First-principles data

Compound, Case, Method, Remark, ΔE vs. Pca2_1 [meV per formula unit]
"P21/c ZrO2 with 6.25% of the cations replaced by Na, charge-balanced by O vacancies at 4.69% site concentration", "stress-free, one quasi-random Zr30Na2O61 cell", GGA-PBEsol, not checked against measurements, -54.3
"m-ZrO2 (space group P21/c) with Al substituting 12.5% of the cations, 3.12% of the O sites vacant for charge compensation and the dopants clustered on adjacent sites", "stress-free, Zr28Al4O62 cell", HSE06 on r2SCAN+rVV10 geometries, not checked against measurements, -49.5